{"formula": "Tl2O", "sg": "R-3m", "xc": "DFT-HSE06", "calculated direct band gap [eV]": 0.92}
{"formula": "Pd on Rh(100), at 570 K and 70 ML/s", "xc": "PBE hop and exchange barriers with kinetic Monte Carlo", "proportion of atoms substituted into the seed layer by exchange [%]": 0.0}
{"formula": "MgSnI4 (0001)", "sg": "P-3m1, no. 164", "xc": "band alignment in G0W0 (on r²SCAN's bands)", "G0W0 ionization potential of the most stable surface [eV]": 6.46, "EA (G0W0) [eV]": 3.32}
{"formula": "4H-SiC with gallium doping of 10^18 cm⁻³ for a growth temperature of 1900 °C and an anion share of 0.8", "xc": "r²SCAN", "log₁₀ of the valence-band hole concentration in cm⁻³": 17.28, "acceptor level E_A [eV]": 0.183, "log₁₀ of the charge carried by compensating defects in e per cm³": 12.72, "μ − μ_sat [eV]": -0.990}
{"formula": "Y2WO6", "sg": "I-42m, no. 121", "xc": "DFT-r2SCAN", "calculated direct band gap [eV]": 3.51}
{"formula": "NdCuO2", "sg": "R-3m", "case": "compare: mixture", "xc": "PBEsol against the same mixture", "energy above the competing phase assemblage at the GGA-PBEsol level [meV/atom]": 51}
{"formula": "LaHfTa5Mo3", "sg": "P4/nmm", "case": "(001) surface", "xc": "DFT-r2SCAN", "work function φ [eV]": 2.97}
{"formula": "Th3RuIr2Sn3", "sg": "P-62m, no. 189", "xc": "DFT-r2SCAN", "ΔH_f [eV atom⁻¹]": -0.90}
{"formula": "AcCuSi3", "sg": "I4mm", "case": "(112) surface", "xc": "DFT-r2SCAN", "surface energy [J/m^2]": 0.82}
{"formula": "layered LiRhO2", "sg": "R-3m, no. 166", "xc": "DFT-r2SCAN", "B_0 [GPa]": 135}
{"formula": "Li3CuO2", "sg": "R32, no. 155", "xc": "DFT-r2SCAN", "density [g cm⁻³]": 3.24, "signed distance to the hull of all other phases (positive above) [meV/atom]": 244}
{"formula": "Ba2Ce4Rh11", "sg": "R-3m, no. 166", "case": "no spin", "xc": "DFT-PBE", "V/N [Å^3/atom]": 20.7}